First-principles data

We ran HSE06 on r2SCAN+rVV10 geometries on a bilayer of α-In2Se3-type In2S3 (fourfold side up) on α-In2Se3-type In2S3 (fourfold side down) in AbBcA BaCcB stacking (at -4% biaxial strain, sites lettered from the bottom, anions in capitals) (remark: not checked against measurements; a layer's own planes slip at some shifts, so it may keep its form only by symmetry) and found that its change in average atomic-site electrostatic potential from the bottom layer to the top layer is 0.0 mV.